Simulation summary

| compound | space group | system | theory | remark | result |
|---|---|---|---|---|---|
| TiPdSi2 | P21/m | (010) surface, 5.3 Å film | LDA | doubtful: it includes the strain energy of another functional's geometry | E_surf 1.78 J/m² |
| zircon-type LuAsO4 | - | arsenic-site phosphorus, 1 out of 8 | GGA-PBEsol | - | substitution energy -3.90 eV |
| cubic CaCl2 | Fm-3m, No. 225 | (110) facet, 9.4 Å thick | HSE06@PBE | - | electron affinity χ 1.38 eV |
| rhombohedral ordered Ga0.5Al0.5Sb0.5As0.5 | R3m, No. 160 | - | PET-MAD-S 1.6 (machine-learned potential) | - | max. Γ phonon freq. (computed cell) 346.2 cm^-1 |